Computed values

With TASK, we obtain for trigonal HgAs2 (No. 164) a theoretical band gap of 0.00 eV.
With DSH, we obtain for monoclinic Na2MgZrS4 (No. 10) a theoretical band gap of 2.61 eV.
With DSH, we obtain for monoclinic ZnCdP4 (No. 7) a theoretical band gap of 2.18 eV.
With GW (G0W0@r²SCAN), we obtain for Zn5S2SeTe2 (Cm) (+2% biaxial strain in the (001) plane, other dimensions held) a theoretical band gap of 2.14 eV.